Computed values

When a nanosheet of Sb2Se3 is calculated with r2SCAN, the mean electron effective mass is 0.15 m_e.
We ran r2SCAN on SnGe6SeTe6 (Cm, No. 8) and found that its mean electron effective mass is 0.27 m_e.
We ran MS2 on Mg2HgSe2S (Cmc21, No. 36) and found that its mean electron effective mass is 0.22 m_e.
When CHfSiO6 (P1, No. 1) is calculated with PBEsol, the mean electron effective mass is 1.96 m_e.
We ran LDA on paraelectric LiNbO3 and found that its mean electron effective mass is 0.57 m_e.
We ran PBEsol on ordered Sc0.75In0.25N (Cmmm, No. 65) (biaxially strained by +2.4% in the (001) plane) and found that its mean electron effective mass is 0.27 m_e.
We ran RPBE on Mg2SnSiO6 (R3, No. 146) and found that its mean electron effective mass is 0.38 m_e.
We ran LDA (VWN) on Sc2O2S (I4/mmm, No. 139) (lattice fixed to that of Sc2O2Se) and found that its mean electron effective mass is 4.89 m_e.
When a nanosheet of ScGe2SbS5 is calculated with GLLB-SC (remark: doubtful: the result may have an error that comes from the set-up or the analysis), the mean electron effective mass is 1.89 m_e.
When SiO2 (P1, No. 1) is calculated with LDA, the mean electron effective mass is 2.36 m_e. Experiment gives SiO2 (amorphous) an electron mass of 0.5 m_e (film, tunnelling effective mass, thermally grown thin oxide, Fowler-Nordheim tunnelling).
When a nanosheet of GaGe2SbS5 (lattice fixed to that of ScGe2SbS5) is calculated with RPBE, the mean electron effective mass is 0.19 m_e.
We ran PBE on GaTiTaO6 (P42nm) (at 5 GPa) and found that its mean electron effective mass is 1.02 m_e.
We ran PBE+D3(BJ) on H4ScNF4 (I4/mcm, No. 140) (at 2 GPa) (remark: doubtful) and found that its mean electron effective mass is 0.99 m_e.
When NaLaTi2O6 (Amm2) (+1.2% biaxial strain in the (010) plane) is calculated with PBEsol (remark: doubtful), the mean electron effective mass is 0.61 m_e.
When Be3ZnO4 (Amm2, No. 38) is calculated with PBE+U, the mean electron effective mass is 0.46 m_e.
When Li2H6SeSO10 (P1) is calculated with vdW-DF-C09, the mean electron effective mass is 0.89 m_e.